When Ga2LiBrCl6 (C2, No. 5) is calculated with r²SCAN+rVV10, the compression modulus is 9 GPa.
We ran GGA-PBE on SnCe3 (Pm-3m, No. 221) and found that its enthalpy of formation is -0.41 eV atom⁻¹.
When CaBiBr2 (P-3m1) is calculated with r²SCAN+rVV10, the magnetization M is 0.00 μB/atom.
We ran r²SCAN+rVV10 on BaCaP6 (Cm) and found that its calculated VBM–CBM gap is 0.00 eV.
When AgCs2BSe4 (P-1, No. 2) is calculated with r²SCAN+rVV10, the ρ_calc is 4.07 g cm⁻³, the energy relative to competing phases is 65 meV/atom and the cohesive energy is 3.43 eV atom⁻¹.
When TcMnO3 (R3c, No. 161) (transition: Néel) is calculated with r²SCAN+U fit to orders, Monte Carlo, the T_N (fit to magnetic configurations) is 439 K.
When NiRhH (P3m1) is calculated with r²SCAN, the V/N is 9.0 A^3/atom.
When InRu2Er (Fm-3m, No. 225) is calculated with r²SCAN, the V/N is 17.5 A^3/atom.
When Yb2AsI (R-3m, No. 166) is calculated with r²SCAN, the ρ_calc is 7.83 g cm⁻³, the energy relative to competing phases is -9 meV/atom, the cohesive energy is 3.62 eV atom⁻¹ and the DOS at the Fermi level is 0.53 per eV per atom.
When NbCrEuSrO6 (F-43m, No. 216) is calculated with r²SCAN, the enthalpy of formation is -3.07 eV atom⁻¹.
When rhombohedral SbI3 (R-3) is calculated with r²SCAN+rVV10, the magnetization M is 0.00 μB/atom.
We ran r²SCAN on BaIn2Te4 (I422) and found that its magnetization M is 0.00 μB/atom.